DFT results

- monoclinic ordered Ba0.5Ca0.5IrO4 (C2, no. 5): optPBE-vdW (remark: doubtful: the cell and its end members may not have kept one structure) alloy formation enthalpy from the C2/c parent compounds BaIrO4 and CaIrO4 19.45 meV per atom